Simulation summary

| formula | system | method | remark | result |
|---|---|---|---|---|
| model SiOCH: methylated a-SiO2, 2.8 Si-CH3 nm⁻², 1.4 OH nm⁻² | reaction O-[C3H9Si]* + RuCp2 → O-Ru(C5H5)* + [C3H9Si]C5H5 (RuCp2 = bis(cyclopentadienyl)ruthenium) at a full inhibitor layer of (dimethylamino)trimethylsilane (bound by SiMe3(NMe2) + H* → SiC3H9* + C2H7N; 0.7 per nm²), 1.45 nm² cell, gas at 10 Pa | transition-state theory on ωB97M-V//r²SCAN+rVV10 | not checked against measurements; a higher saddle may lie on the way; from a constrained structure, not a true saddle; one patch of a glass that a learned potential made; the slab may have a lower form; with estimated vibrations | lg(k/s⁻¹) for the reaction starting from the adsorbed state, 250 °C -22.8 |
| NH2/NH-terminated amorphous Si3N4 (4.3 NH2/nm², 4.3 NH/nm²) | reaction [C2F3O2]* + Hf(NMe2)4 → NMe2* + [C2F3O2]Hf(NMe2)3 (Hf(NMe2)4 = tetrakis(dimethylamido)hafnium) at a full inhibitor layer of CF3COOH (bound by CF3COOH + NH2* → C2O2F3* + NH3; 3.4 per nm²), 1.16 nm² cell, gas at 10 Pa | transition-state theory on optB88-vdW//r²SCAN+rVV10 | not checked against measurements; an unconfirmed saddle; its edge-sharing tetrahedra may be unusually reactive; one patch of a glass that a learned potential made; the slab has a lower form; with estimated vibrations | lg(k/s⁻¹) for the reaction starting from the adsorbed state, 250 °C -16.9 |
| clean tungsten (110) surface | reaction [CH2O]* + HfI4 → I* + [CH2O]HfI3* at a full inhibitor layer of trimethoxy(propyl)silane (bound by Si(nPr)(OMe)3 → SiC5H13O2* + CH2O* + ½ H2; 2.0 per nm²), 1.48 nm² cell, gas at 10 Pa | transition-state theory on rev-vdW-DF2//r²SCAN+rVV10 | not checked against measurements; from a constrained structure, not a true saddle; the true top may be higher; with estimated vibrations | lg(k/s⁻¹) for the reaction starting from the adsorbed state, 250 °C 3.2 |
| amorphous HfO2 with 6.7 OH/nm² | reaction O-[C6H11]* + HfCl4 → O-HfCl3* + [C6H11]Cl at a full inhibitor layer of 3-hexyne (bound by hexyne + H* → C6H11*; 2.5 per nm²), 1.19 nm² cell, gas at 10 Pa | transition-state theory on rev-vdW-DF2//r²SCAN+rVV10 | not checked against measurements; from a constrained structure, not a true saddle; one patch of a glass that a learned potential made; with estimated vibrations | lg(k/s⁻¹) for the reaction starting from the adsorbed state, 250 °C -5.5 |
| amorphous Al2O3 with 7.2 OH/nm² | reaction O-H* + MoO2Cl2 → O-MoO2Cl* + HCl at a full inhibitor layer of CF3C2H4SH (bound by CF3C2H4SH + OH* → C3H4SF3* + H2O; 2.7 per nm²), less one molecule per cell,, 1.11 nm² cell, gas at 10 Pa | transition-state theory on HSE06-D3(BJ)//r²SCAN+rVV10 | not checked against measurements; from a constrained structure, not a true saddle; one patch of a glass that a learned potential made; the slab has a lower form; with estimated vibrations | lg(k/s⁻¹) for the reaction starting from the adsorbed state, 400 °C 2.4 |
| bare Ru(0001) | reaction HfCp(NMe2)3 → Hf(C5H5)(NMe2)2* + NMe2* (HfCp(NMe2)3 = (cyclopentadienyl)tris(dimethylamido)hafnium) at a full inhibitor layer of N,N-dimethylaniline (bound by PhNMe2 → C8H10N* + ½ H2; 1.9 per nm²), 1.57 nm² cell, gas at 10 Pa | transition-state theory on rev-vdW-DF2//r²SCAN+rVV10 | not checked against measurements; from a constrained structure, not a true saddle; the inhibitors move aside, over an unknown barrier; with estimated vibrations | lg(k/s⁻¹) for the reaction starting from the adsorbed state, 250 °C -19.6 |